| Crystal | Method | Remark | Result |
|---|---|---|---|
| dissociation of adsorbed CHCHCHCH(CH)O into adsorbed CHCHCHCH(C)O and H on Mo(111) | harmonic transition-state theory on RPBE//rev-vdW-DF2 | - | log10 of the forward rate constant in s⁻¹ at 200 °C 11.3; log10 of the forward rate constant in s⁻¹ at 300 °C 11.6; log10 of the forward rate constant in s⁻¹ at 400 °C 11.9; log10 kb (s⁻¹ per site, unit coverages) at 300 °C 4.8 |
| H atom transfer from adsorbed RuO₃(OH) to the Al-terminated RuAl(100) surface, leaving RuO₄* | harmonic transition-state theory on r2SCAN+rVV10//rev-vdW-DF2 | the same calculation in rev-vdW-DF2 missed its lab check on barriers | log10 of the forward rate constant in s⁻¹ at 200 °C -3.4; log10 of the forward rate constant in s⁻¹ at 300 °C -0.6; log10 of the forward rate constant in s⁻¹ at 400 °C 1.4 |